At the AMSET without the carriers' screening of phonons (r2SCAN's bands fitted to HSE06's, with spin-orbit coupling) level, Cu2SiTe3 (Cc) (temperature: 900, bands: hse06, carriers: electrons, doping: 19) shows an intrinsic electron–polar-phonon scattering rate at 900 K of 37.3 per ps and a S (AMSET, ne = 10¹⁹ cm⁻³, T = 900 K) of -421 uV/K. At the AMSET without the carriers' screening of phonons (r2SCAN's bands fitted to HSE06's, with spin-orbit coupling) level, W7MoTe16 (P-6m2) (temperature: 900, bands: hse06, carriers: electrons, doping: 19) shows an intrinsic electron–polar-phonon scattering rate at 900 K of 18.9 per ps and a S (AMSET, ne = 10¹⁹ cm⁻³, T = 900 K) of -546 uV/K.